Computed values

Within LAK on r2SCAN geometries, an O atom (neighbours Ga at 1.89 Å (which has 3 O), Ga at 1.96 Å (4 O), Ga at 2.06 Å (4 O), Zn at 2.19 Å (5 O); 5.29 Å from the defect) at an O vacancy holding one H (charge 0; as H on metal; the missing O was bonded to 2 Ga and 2 Zn; nearest metals Zn at 1.8 Å, Ga at 1.9 Å, Zn at 2.2 Å, Ga at 2.3 Å and Ga at 3.2 Å) in amorphous oxide of Ga and Zn in the atomic ratio 5:1 (remark: a learned potential made the glass; this form is never the stable one in HSE06) is found to have a net s spin on the atom (in its PAW sphere) of 0.006 electrons and a net p spin on the atom (in its PAW sphere) of 0.067 electrons.
Within PBEsol on r2SCAN geometries, one Sb interstitial in FSG (SiOF) with 7% F (charge 0, mean over cells) (remark: not checked against measurements; the glass is a bond-switching model) is found to have a barrier to migrate 10 Å from its lowest site of 1.58 eV.
Within PBEsol ΔSCF on r2SCAN+rVV10 geometries, a surface Si atom (bonded to 4 N; 0.6 Å below the adsorbate-free surface's top heavy atom) beside reacted WF6 (split into F4W (on N and Si) and 2 × F (on Si)) on bare (0001) β-Si₃N₄ (coverage 0.67 per nm²) (remark: its lab check passed, but had no case like this; the surface is metastable, as it has a lower form; other products may be lower) is found to have a core-level Si 2p3/2 binding energy (from the vacuum level of the adsorbate-free surface, calibrated to one measured line) of 107.42 eV and a core-level Si 2p3/2 binding-energy shift (relative to the substrate's own line) of 0.69 eV.
Within HSE06 on r2SCAN geometries, an O atom (bonded to 1 In and 2 Ga at 1.85 to 2.11 Å) in amorphous phase of In-Ga-Zn-O with 2:2:1 cation stoichiometry (defect-free, quenched sample 8) (remark: such values missed their lab check; a learned potential made the glass) is found to have a quadrupole coupling C_Q of ¹⁷O of 5.37 MHz.
Within HSE06 on r2SCAN geometries, an O atom (bonded to 3 In; 2.85 Å from the defect) at an O vacancy holding one H (charge -1; as H on metal; the missing O was bonded to 3 In; nearest metals In at 2.1 Å, In at 2.1 Å, In at 3.1 Å, In at 3.6 Å and Ga at 3.7 Å) in amorphous In-Ga-Zn oxide (In:Ga:Zn = 10:1:1) (remark: such values missed their lab check; a learned potential made the glass; it may ionize in a larger cell; metals trap two of the electrons, and in HSE06 such forms are almost never as stable as charge +1; includes a lasting rearrangement of the glass) is found to have a quadrupole coupling C_Q of ¹⁷O of 5.89 MHz.
Within harmonic transition-state theory on RPBE//rev-vdW-DF2, the reaction Ru(acac)(CO)* → Ru(acac)* + CO* on Ru(10-11) (acac: acetylacetonate) (remark: close to its periodic image, so may depend on the cell's size) is found to have a log10 of the backward rate constant in s⁻¹ (300 °C, per site at unit coverages) of 8.7.
Within DD-PBE0 on HSE06 geometries, the Ga_{Si} defect in α-quartz SiO₂ in P3₂21, no. 154 (charge 0, spin 1/2, about C1 symmetry, nucleus: Si with 4 O at 1.59 to 1.69 Å, 1.69 Å from the atom with the most spin) (remark: HSE06, which gave the structure, may spread the hole too far) is found to have a net spin on the atom (in its Voronoi cell) of -0.008 electrons.
Within optB88-vdW//rev-vdW-DF2, the loss of one H atom from adsorbed CH₃CHO to the Mo(110) surface, leaving CH₃CO* and H* (remark: the same calculation in rev-vdW-DF2 missed its lab check) is found to have an activation barrier from the adsorbed reactant of 0.32 eV and an energy of the transition state relative to the gas-phase reactant of -1.78 eV.
A free-standing 1.14 nm thick (100) film of Rh in Fm-3m (6 atomic layers, with 6.9 O atoms/nm² adsorbed in an ordered layer on the top face) was studied in PBEsol on rescaled r2SCAN geometries (remark: this method missed its lab check on elements' work functions), where its work function (mean of the top and bottom faces) equals 5.47 eV.
Within r2SCAN ΔSCF, a metal with a share of the trapped electrons at interstitial H (charge -1; with two electrons trapped on metals) in amorphous phase of In-Ga-Zn-O with 1:4:1 cation stoichiometry (remark: not checked against measurements; a learned potential made the glass; without the cell's charged background, about 0.2 eV higher per unit of positive charge; some sites may ionize in a larger cell; most sites include a lasting rearrangement of the glass; most sites are probably less stable than at charge +1) is found to have a core-level In 3d binding-energy shift (relative to its element's mean in the defect-free film, mean over 9 sites where that is In) of -0.49 eV, a core-level In 3d binding-energy shift (relative to its element's mean in the defect-free film, lowest of 9 sites where that is In) of -0.88 eV and a core-level In 3d binding-energy shift (relative to its element's mean in the defect-free film, highest of 9 sites where that is In) of -0.06 eV.
the reactant complex of the gas-phase oxidative addition Mo(CH2CHCH2)Cp(CO) + SiH4 → MoH(CH2CHCH2)(SiH3)Cp(CO) (singlet) was studied in r2SCAN-D4//ωB97X-D3(BJ) (remark: not checked against measurements), where its enthalpy at 298 K relative to the separated reactants equals -3.2 kJ/mol.
The ligand transfer F* + AlCl(CH3)2 → CH3* + AlFCl(CH3), which hands CH3 to a top Sc atom (originally bonded to 5 F) on fivefold site on the (100) surface of ScF₃ (1.62 nm² cell) was studied in HSE06-D3(BJ)//r2SCAN+rVV10 (remark: r2SCAN+rVV10 missed its lab check on barriers; a higher saddle may lie on the way; a lower path may exist; the barrier may be largely the molecule's release from another site; the product has a lower form), where its overall barrier (largest rise from any state to a later one, desorption included) equals 3.53 eV.
An O atom (neighbours In at 2.10 Å (which has 4 O), In at 2.14 Å (6 O), In at 2.17 Å (5 O), In at 2.52 Å (6 O); 2.51 Å from the defect) at an O vacancy holding one H (charge 0; as H on metal; the missing O was bonded to 3 In; nearest metals In at 1.6 Å, In at 2.1 Å, In at 2.4 Å, In at 3.1 Å and In at 3.8 Å) in In₂O₃ (amorphous) was studied in LAK on r2SCAN geometries (remark: not checked against measurements; a learned potential made the glass; this form is never the stable one in HSE06), where its isotropic ¹⁷O hyperfine coupling equals -64.9 MHz, its principal ¹⁷O hyperfine value (smallest in size) equals -54.1 MHz, its principal ¹⁷O hyperfine value (middle in size) equals -54.6 MHz and its principal ¹⁷O hyperfine value (largest in size) equals -86.0 MHz.
A vacancy of Ge in rutile GeO2 in P42/mnm (charge -3, spin 1/2, about C1 symmetry, nucleus: O with 3 Ge at 1.87 to 1.91 Å, 2.67 Å from the atom with the most spin) was studied in r2SCAN on HSE06 geometries, where its quadrupole coupling eQVzz/h of ¹⁷O equals 7.33 MHz and its net spin on the atom (in its Voronoi cell) equals 0.020 electrons.
The reaction Si-O + HF → Si-F + H-O of one molecule with one Si-O bond in amorphous phase of Zn₂SiO₄ (lowest found in a search over such bonds) was studied in PBE0-D3(BJ) on r2SCAN+rVV10 geometries (remark: the same calculation in r2SCAN+rVV10 missed its lab check on reaction energies; a learned potential made the glass; the search is unsure in glasses with a metal), where its reaction energy (from the free gas and the empty glass, negative if favourable) equals -0.97 eV.
An O atom (bonded to 4 Zn; 3.61 Å from the defect) at interstitial H (charge +1; as a hydroxyl; nearest metals Zn at 2.5 Å, Zn at 2.5 Å, Zn at 2.5 Å, Zn at 2.6 Å and Zn at 2.7 Å) in amorphous oxide of In and Zn in the atomic ratio 1:3 was studied in LAK on r2SCAN geometries (remark: such values missed their lab check; a learned potential made the glass), where its quadrupole coupling C_Q of ¹⁷O equals 3.48 MHz.
anatase-phase TiO₂ in which sulfur replaces 1 of the oxygen atoms in 8 formula units (stress-free, space group P1) was studied in r2SCAN+rVV10 (remark: not checked against measurements; functionals give different space groups), where its share of O in the valence band edge equals 0.43, its share of S in the valence band edge equals 0.38, its share of Ti in the valence band edge equals 0.19 and its share of Ti in the conduction band edge equals 0.97.
Within r2SCAN+rVV10, a free-standing (001) film of 6 cation layers cut from polar orthorhombic (Pca21) Hf0.5Zr0.5O2 (polar axis c, Hf and Zr in alternate planes, 1×2 cell, with 3 × (OH⁻ added on the positive face and H⁺ added on the negative face) per 53 Å² cell) (remark: not checked against measurements; sensitive to the arrangement of H) is found to have a vacuum level at the polarization's positive face minus that at its negative face of 0.65 eV.
Within r2SCAN, Ga-substituted wurtzite Al₀.₆₇Sc₀.₃₃N (33.3% cation-site substitution) (stress-free, one quasi-random Sc16Al16Ga16N48 cell) (remark: the same calculation in r2SCAN+rVV10 missed its lab check) is found to have an optical permittivity perpendicular to c of 5.33 and an optical permittivity along c of 5.52.
Within HSE06, N vacancy close to the Al₀.₂₅Ga₀.₇₅N(0001)/Al₂O₃ interface (1.5 Å into the Al0.25Ga0.75N from interface 1, the Ga face, (0001), of Al0.25Ga0.75N against Al2O3, at a site bonded to 1 Al + 3 Ga) (remark: one site in one model; a metastable level; the defect moves or rebonds away from this site; not converged with the cell's size; this method missed its lab check) is found to have a transition level above valence band of amorphous Al2O3 (+2/+1) of 1.79 eV and a transition level below conduction band of amorphous Al2O3 (+2/+1) of 3.65 eV.
Within PBE0-D3(BJ), the gas-phase reaction Zr(NMe2)4 + NH3 → Zr(NH2)(NMe2)3 + HNMe2 (remark: not checked against measurements) is found to have a reaction enthalpy at 298 K of 8.9 kJ/mol and a reaction entropy at 298 K and 1 bar of 36 J/(mol K).
Within ωB97M-V/SMD//B3LYP-D4, aqueous acid attack by H₃O⁺ on cluster-modeled low-k organosilicate (SiF₃-CH₃) with hydrolytic Si-C bond rupture (1 further explicit water, etchant at 1 mol/L, associative path) (remark: this method missed its lab check; the change with temperature is unreliable; with so few waters the separated reactants lie too high, so the etchant seems too reactive) is found to have a Gibbs energy barrier at 80 °C (largest rise from the reactants or any minimum reached first) of 211.4 kJ/mol, a log10 of the Eyring rate per bond in s⁻¹ (80 °C, 1 mol/L of etchant) of -18.4, a Gibbs energy barrier at 160 °C (largest rise from the reactants or any minimum reached first) of 223.9 kJ/mol and a log10 of the Eyring rate per bond in s⁻¹ (160 °C, 1 mol/L of etchant) of -14.0.
Within rev-vdW-DF2, Al/Co-terminated CoAl(110) with one Al atom 4.1 Å below the surface replaced by Sn (remark: this method missed its lab check on pure metals) is found to have a substitution energy (Sn taken from solid α-Sn, Al returned to solid Al) of 1.89 eV.
Within scalar-relativistic r2SCAN, the beryllium–germanium neutral-atom pair in isolation (lowest electronic state found, spin-unrestricted) is found to have an expectation value of S² (0.1 Å apart) of 0.00, an expectation value of S² (0.125 Å apart) of 0.00, an expectation value of S² (0.15 Å apart) of 0.00, an expectation value of S² (0.2 Å apart) of 0.00, an expectation value of S² (0.25 Å apart) of 0.00 and an expectation value of S² (0.3 Å apart) of 0.00.